First-principles data

Q: What does hybrid DFT (HSE06) give for Gd3MgO (space group R-3m, #166)?
A: The highest spin moment of any atom is 7.112 μ_B.

Task: estimate the DFT-PBEsol result for IrSr4O6 (space group R-3c, #167).
Answer: highest spin moment of any atom 0.485 μ_B

Q: What does hybrid DFT (HSE06) give for the (100) surface of GdSr2O4 (space group Pbam, #55) (9.2-Å-thick slab)?
A: The highest spin moment of any atom is 6.841 μ_B.

Q: What does DFT-PBEsol give for Nb on the Mo site (Nb_Mo) in Mo2VCsO8 (space group P-3, #147) (1 out of 6) (remark: doubtful: the result may have an error that comes from the set-up or the analysis)?
A: The highest spin moment of any atom is 1.095 μ_B.